Computed values

Ba2AuIn4Ge3 [C222], Ga substituting for Ge (4-fold site), 1 in 9 by r2SCAN → unit cell dimension a 7.022 Å, b-axis lattice constant 7.003 Å, lattice parameter c 10.94 Å, mean dopant–neighbour distance over the 4 closest atoms 2.777 Å, volume change per atom -0.279 %
InGaAl2P4 [P2221] by r2SCAN → unit cell dimension a 5.594 Å, b-axis lattice constant 11.11 Å, lattice parameter c 5.580 Å
Ga7P3As4 [Imm2], germanium dopant on a gallium site (site 4 of 7), 1-in-14 replacement by r2SCAN → unit cell dimension a 3.969 Å, b-axis lattice constant 3.961 Å, lattice parameter c 38.85 Å, mean dopant–neighbour distance over the 4 closest atoms 2.445 Å, volume change per atom 0.801 %
Ga3AlSiO8 [Cm], fluorine dopant on an oxygen site (site 2 of 8), 1-in-16 replacement by r2SCAN → unit cell dimension a 12.34 Å, b-axis lattice constant 2.919 Å, lattice parameter c 9.321 Å, mean dopant–neighbour distance over the 3 closest atoms 1.992 Å, volume change per atom 3.004 %
Ca2In8Sn [Cmmm], strontium dopant on a calcium site, 1-in-6 replacement by r2SCAN → unit cell dimension a 6.650 Å, b-axis lattice constant 6.667 Å, lattice parameter c 13.61 Å, mean dopant–neighbour distance over the 12 closest atoms 3.383 Å, volume change per atom 1.168 %
AcSbOSe2 [P4/nmm] by r2SCAN+D3(BJ) → unit cell dimension a 4.151 Å, lattice parameter c 14.52 Å, density 6.940 g cm⁻³, average nearest-neighbor distance ⟨dNN⟩ 2.583 Å, average layer spacing d_avg 14.52 Å
Ti8C2N [C2/m] by r2SCAN → unit cell dimension a 9.508 Å, b-axis lattice constant 7.090 Å, lattice parameter c 4.542 Å, density 4.567 g cm⁻³, average nearest-neighbor distance ⟨dNN⟩ 2.064 Å, lattice angle β of the conventional cell 90.71 °
scheelite-type potassium perruthenate by r2SCAN → unit cell dimension a 5.636 Å, lattice parameter c 12.66 Å; vs experimental value: a = 5.609, c = 12.991 Å (scheelite type, X-ray diffraction)
ScAg2ZnF7 [Imm2] by r2SCAN → unit cell dimension a 7.445 Å, b-axis lattice constant 10.61 Å, lattice parameter c 7.789 Å
La4PdSn3 [Pmm2] by r2SCAN → unit cell dimension a 4.570 Å, b-axis lattice constant 4.602 Å, lattice parameter c 11.76 Å
Mg3RhPt2 [P-3m1], Cd substituting for Mg (next to 4 Pt and 4 Rh), 1 in 24 by r2SCAN → unit cell dimension a 4.411 Å, lattice parameter c 10.80 Å, mean dopant–neighbour distance over the 8 closest atoms 2.742 Å, volume change per atom 0.522 %
Y2HfP3 [P-3m1], strontium dopant on an yttrium site, 1-in-8 replacement by PBEsol → unit cell dimension a 3.857 Å, lattice parameter c 9.588 Å, mean dopant–neighbour distance over the 6 closest atoms 2.859 Å, volume change per atom 1.890 %